First-principles data

| Compound | Space group | Case | Theory | Remark | Result |
|---|---|---|---|---|---|
| Ca₄BiTe₂I | I4/mmm | - | PBEsol | - | lattice constant a 6.332 Å; lattice constant c 12.82 Å |
| lanthanum indate (LaInO₃) | P6₃/mmc | Ba(La) defect, on 1 of 6 sublattice sites | r²SCAN+D3(BJ)-ATM | - | theoretical widest gap near the Fermi level 2.670 eV; theoretical gap between filled and empty levels 0.000 eV |
| SnClBr | Pnma | neutral Br-on-Cl antisite, 24-atom cell, from the pure elements | HSE06 | doubtful: it includes the strain energy of another functional's geometry | defect formation energy 0.4 eV |
| AuBi₂As | - | (112̄0) thin film, thickness ≈ 10 Å, indices referred to the ordered cell, Ag substituted for the outermost Au | PBEsol | - | mean distance to the nearest neighbour 2.825 Å; height between the outermost atoms 8.305 Å; distance from a replaced site to the nearest atom of the rest of the film 2.885 Å |
| ordered In₀.₈Al₀.₂P₀.₆Sb₀.₄ | I4̄m2 | Te(Sb) defect, on 1 of 6 sublattice sites | HSE06 | doubtful: it includes the strain energy of another functional's geometry | substitution energy 0.6 eV |
| Co₈Sn(100) surface | I4/mmm | 11.3 Å thick | r²SCAN+rVV10 | - | density of states within about 0.2 eV of the Fermi level 0.680 states/eV per atom; spin polarisation near the Fermi level -52.10 %; largest spin moment on one atom 2.089 μB |
| SrCuSeF | P4/nmm | Sb(Se) defect, on 1 of 8 sublattice sites | r²SCAN | doubtful | net spin moment of the cell 0.333 μB; largest spin moment on one atom 0.051 μB |
| V₂AuS₄(110) surface | Imm2 | 12.3 Å thick | r²SCAN+SOC | - | electron affinity 4.8 eV |
| GaAlBAs₃ | Cm | - | r²SCAN+rVV10 | - | volume 19 Å³/atom |
| HfZr₂V₂N₅ | R3̄m | Va(N)[0] defect (next to 6 Zr), 40-atom simulation cell | r²SCAN | - | density of states within about 0.4 eV of the Fermi level 0.518 states/eV per atom; spin polarisation near the Fermi level 52.61 %; net spin moment of the cell 14.99 μB; largest spin moment on one atom 1.656 μB |
| Sc2NS | P63/mmc | neutral N vacancy, 32-atom cell | r²SCAN | - | density of states within about 0.4 eV of the Fermi level 0.397 states/eV per atom |
| Al₂InGa₃As₂Sb₄ | C2 | - | HSE06 | - | density of states within about 0.4 eV of the Fermi level 0.322 states/eV per atom |
| TaNi₄Al₅(110) surface | P4/mmm | 8.0 Å thick | r²SCAN+rVV10 | - | work function 4.7 eV |
| Au₂CuAg₃In₈ | P1 | - | r²SCAN | - | energy of formation -0.1 eV/atom |
| Pb₃CdTe₄ | Cmmm | Ag(Pb) defect (site 2 of 2), on 1 of 12 sublattice sites | HSE06 | doubtful: it includes the strain energy of another functional's geometry | substitution energy 1.1 eV |
| PdNi₅ | P3̄m1 | - | LDA (VWN) | - | density of states within about 0.4 eV of the Fermi level 1.562 states/eV per atom; spin polarisation near the Fermi level -60.67 %; largest spin moment on one atom 0.687 μB |
| V₂Ru(0001) surface | P3̄m1 | 13.3 Å thick | r²SCAN+D3(BJ) | - | surface energy 3.5 J/m2 |
| Nb₂MoZn | P4/mmm | Hf(Nb) defect, on 1 of 16 sublattice sites | r²SCAN | - | substitution energy -0.3 eV |
| Ag5SnSe6 | C2/m | (010) surface, 17.3 Å film | HSE06 | - | theoretical band gap 0.0 eV |
| SrPtGe(001) surface | P2₁3 | 9.9 Å thick | r²SCAN+D3(BJ)+SOC | - | density of states within about 0.2 eV of the Fermi level 0.472 states/eV per atom |
| Fe₇Pt₃Ni₂ | P2/m | Vac(Fe)[0] defect (site 2 of 5), 24-atom simulation cell | HISS | doubtful: the cells may be in different spin or electronic states, so their differences needn't come from the stated change | density of states within about 0.4 eV of the Fermi level 0.269 states/eV per atom; spin polarisation near the Fermi level -42.10 %; net spin moment of the cell 46.82 μB; largest spin moment on one atom 3.493 μB |
| TaW3Se7Te | P3m1 | Bi substituting for Te, 1 in 4 | BEEF-vdW | - | density of states within about 0.4 eV of the Fermi level 0.189 states/eV per atom |
| strontium nitride fluoride (Sr₂NF) | Fd3̄m | - | r²SCAN+D4 | - | energy of formation -2.1 eV/atom |
| Rb₂AgNbS₄(010) surface | Fddd | 6.8 Å thick | HSE06 | - | theoretical smallest direct gap 3.160 eV |